{"formula": "GeS2", "case": "nanosheet, in-plane uniaxial ε = +1.5%, ⊥ shortest lattice translation", "xc": "PBEsol", "IP [eV]": 5.60}
{"formula": "SnO", "case": "sheet", "xc": "r2SCAN", "IP [eV]": 5.68}
{"formula": "W3S5Se", "case": "nanosheet, uniaxially strained by +0.75% along a shortest lattice vector", "xc": "PBE", "remark": "doubtful", "IP [eV]": 5.45}
{"formula": "cobalt oxide CoO2", "case": "nanosheet, in-plane uniaxial ε = +1.6%, ⊥ shortest lattice translation", "xc": "r2SCAN", "IP [eV]": 8.14}
{"formula": "Bi4S3Se3", "case": "sheet", "xc": "HSE06@PBE", "IP [eV]": 6.19}
{"formula": "titanium tin selenide TiSn2Se6", "case": "nanosheet, uniaxially strained by +3% along a shortest lattice vector, transverse dimensions unchanged", "xc": "HSE06", "IP [eV]": 6.36}
{"formula": "Sb4S3Se3", "case": "nanosheet, biaxial in-plane strain ε = +1%", "xc": "PBE", "remark": "doubtful", "IP [eV]": 5.61}
{"formula": "cadmium zinc chloride CdZnCl4", "case": "nanosheet", "xc": "PBEsol", "IP [eV]": 7.75}
{"formula": "Pb3ICl5", "case": "nanosheet", "xc": "revPBE", "remark": "doubtful", "IP [eV]": 6.82}
{"formula": "ZrTe2O8", "case": "sheet", "xc": "RPBE", "IP [eV]": 8.44}
{"formula": "Sb4Se3Te3", "case": "nanosheet", "xc": "PBEsol", "IP [eV]": 5.23}
{"formula": "Sn2GeS6", "case": "nanosheet", "xc": "PBEsol", "IP [eV]": 6.69}
{"formula": "tungsten telluride WTe2", "case": "nanosheet", "xc": "rev-vdW-DF2", "IP [eV]": 4.92}
{"formula": "Ge2Se3S", "case": "nanosheet, in the Sn2Se3S lattice", "xc": "LDA", "IP [eV]": 6.36}
{"formula": "ZrPtSe2Te2", "case": "nanosheet", "xc": "r2SCAN", "remark": "doubtful", "IP [eV]": 4.74}
{"formula": "AlOCl", "case": "sheet, on the lattice of VOCl", "xc": "AM05", "IP [eV]": 7.77}
{"formula": "BiInSeTe2", "case": "sheet", "xc": "rSCAN", "remark": "doubtful", "IP [eV]": 5.89}
{"formula": "BiSb5Te9", "case": "sheet, -1% uniaxial strain in its plane, at right angles to a shortest lattice vector", "xc": "HSE06@PBE", "IP [eV]": 5.24}
{"formula": "Hf2S3Se", "case": "nanosheet", "xc": "HSE06@PBE", "IP [eV]": 6.43}
{"formula": "Pb2SSe", "case": "nanosheet, biaxial in-plane strain ε = +0.5%", "xc": "HSE06", "remark": "doubtful", "IP [eV]": 4.62}
{"formula": "zirconium platinum selenide ZrPtSe4", "case": "nanosheet", "xc": "BLYP", "IP [eV]": 4.96}
{"formula": "Mo2S3Se", "case": "nanosheet, biaxial in-plane strain ε = -2.4%", "xc": "BLYP", "remark": "doubtful", "IP [eV]": 5.67}
{"formula": "InSb3Te6", "case": "nanosheet", "xc": "PBEsol", "remark": "doubtful", "IP [eV]": 5.06}
{"formula": "Hf2ZrTiN4Br4", "case": "nanosheet, biaxial in-plane strain ε = +2.25%", "xc": "r2SCAN", "remark": "doubtful", "IP [eV]": 6.83}
{"formula": "BiSb3Te6", "case": "nanosheet, biaxial in-plane strain ε = +1%", "xc": "HSE06", "IP [eV]": 5.36}
{"formula": "Ge2Sc2S5", "case": "nanosheet", "xc": "HSE06", "IP [eV]": 6.26}
{"formula": "copper iodide CuI", "case": "nanosheet", "xc": "HSE06", "IP [eV]": 5.71}
{"formula": "cobalt nickel bromide CoNiBr4", "case": "nanosheet, biaxial in-plane strain ε = +0.75%", "xc": "PBE", "IP [eV]": 6.10}
{"formula": "Bi2Se2Te", "case": "sheet, -0.75% biaxial strain in its plane", "xc": "HSE06@PBE", "IP [eV]": 6.23}
{"formula": "molybdenum telluride MoTe2", "case": "nanosheet, biaxial in-plane strain ε = +6%", "xc": "HSE06", "IP [eV]": 5.41}
{"formula": "tungsten molybdenum sulfide W3MoS8", "case": "nanosheet, uniaxially strained in-plane by +2%, normal to a shortest lattice vector, remaining dimensions unchanged", "xc": "PBEsol", "IP [eV]": 5.83}
{"formula": "Bi2SeTe2", "case": "nanosheet", "xc": "PBEsol", "IP [eV]": 5.43}